Compound	Symmetry	System	Theory	Remark	Result
Ga$_{7}$Te$_{10}$	R32	Cr$_\text{Te}$ center (site 5 of 5), sublattice concentration 1/20	RS-DDH	-	calculated width of the largest electronic gap close to E$_{F}$ 0.781 eV; calculated HOMO-LUMO energy gap ΔE$_{HL}$ 0.781 eV; total spin magnetic moment of the cell 4 μ_B; largest on-site spin moment 4.023 μ_B
La$_{3}$Si$_{2}$N$_{3}$O$_{4}$	I-4m2	-	r2SCAN	-	calculated width of the largest electronic gap close to E$_{F}$ 1.441 eV; calculated HOMO-LUMO energy gap ΔE$_{HL}$ 1.441 eV
Sc3Ir2Ga4	C2/m	(110) surface, 7.8 Å film	vdW-DF-cx	-	WF 4.03 eV
In3AlSb4	P-1	-	r2SCAN+SOC	-	near-Fermi-level density of states (DOS, window half-width ≈ 0.4 eV) 0.513 states/eV per atom
Ba$_{2}$Au$_{2}$Sn	Immm	(010) face, 9.6 Å thin film	HSE06	doubtful	near-Fermi-level density of states (DOS, window half-width ≈ 0.2 eV) 0.251 states/eV per atom
Li$_{2}$UN$_{2}$	P-3m1	C$_\text{N}$ center, sublattice concentration 1/18	MS-PBEl	doubtful: it includes the strain energy of another functional's geometry	substitution energy 1.87 eV
Ti$_{3}$MoAl$_{2}$	P-3m1	(10-10) face, 11.6 Å thin film	r2SCAN+rVV10	-	near-Fermi-level density of states (DOS, window half-width ≈ 0.2 eV) 0.647 states/eV per atom
Mg6TiO8	Fm-3m	Ga substituting for Mg, 4.17% Ga	SCAN+rVV10	-	total spin magnetic moment of the cell 1.002 μ_B; largest on-site spin moment 0.360 μ_B
Ti$_{2}$CF$_{2}$	P-3m1	2D sheet, N = 2 layers	HSE06+D3(BJ)	-	near-Fermi-level density of states (DOS, window half-width ≈ 0.2 eV) 0.276 states/eV per atom
Ru3Ir	P-6m2	(11-20) surface, 8.1 Å film	LDA	doubtful: it includes the strain energy of another functional's geometry	surface energy γ 4.01 J m-2
SnPb$_{5}$Se$_{8}$	C2/m	-	rVV10	-	calculated E$_{gap}$ 0.00 eV
Co2PtNi3Al6	P2/m	(100) surface, 12.2 Å film	PET-OMat-S (machine-learned potential)	-	surface energy γ 1.67 J m-2